Computed values

1. C12H16Cl2AgN4O8 (space group P-1): rVV10 density of states N(E) averaged over approximately E_F ± 0.4 eV 0.066 states/eV per atom, Hill-averaged shear modulus G_H 6.45 GPa, Hill Young's modulus E_H 17.34 GPa, VRH Poisson's ratio 0.344
2. HfZrCo4 (space group P-3m1): DFT-PBEsol density of states N(E) averaged over approximately E_F ± 0.4 eV 1.257 states/eV per atom, near-E_F spin polarization -17.11 %, largest single-site spin moment (m_max) 0.667 μ_B